When an YInO3/KNbO3 heterostructure on KNbO3(001) is calculated with a dielectric-dependent hybrid + spin-orbit coupling, the valence-band edge of YInO3 above that of KNbO3 is 0.008 eV, the calculated band gap of YInO3 is 4.822 eV and the calculated band gap of KNbO3 is 2.889 eV.
When a film of C49 ZrSi2(021) on cubic GaP(110) is calculated with r2SCAN+rVV10 (remark: this method failed a lab check: work of separation), the work of separation per unit area is 1.55 J/m².
We ran r2SCAN+rVV10 on a film of hexagonal BeO(11-20) on cubic BAs(110) and found that its work of separation per unit area is 0.25 J/m², its shortest distance across the interface is 1.55 angstrom and its interface dipole barrier is -1.28 eV.
When the ScAg/SiGe(100) metal-semiconductor junction is calculated with r2SCAN with HSE06 band edges (remark: this method failed its lab check), the φBn is 0.33 eV and the φBp is 0.70 eV.